DFT results

At the a tunnelling model on r²SCAN (our DFT code, unrelaxed) level, B for Si in plane 3 (site 1, with 4 Si as neighbours) at a contact of amorphous Ti0.33Si0.67 on Si, sample 4 shows a decimal logarithm of the specific contact resistivity in ohm cm² of -9.44.
According to PET-MAD (a learned potential), the O jump along O–Si(IV)–O in a-SiO2 (model B, site 30, ∠Si–O–Si = 128° and 138°, ε = +8.0%) has a total-energy change for the migration step of -2.82 eV and an Em of 1.18 eV.
According to r²SCAN (VASP, relaxed), sample 21 of the junction between Si0.5Ge0.5 and amorphous Ti0.50(Si,Ge)0.50 with S-for-Ge substitution in plane 1 (site 3, first coordination shell: 1 Ti, 3 Si) has an E_seg (bulk → site) of -2.60 eV, a shift in the Schottky barrier for electrons of 0.0261 eV and a volume increase due to the dopant of 8.77 Å^3.
At the PET-MAD (a learned potential, unrelaxed) level, an atom of antimony inserted among 3 Ti, 4 Ge and 4 Si neighbours in a void of the amorphous Ti0.50(Si,Ge)0.50 contact film on Si0.5Ge0.5 (sample no. 21, site no. 1) shows an E_seg (bulk → site) of 0.613 eV.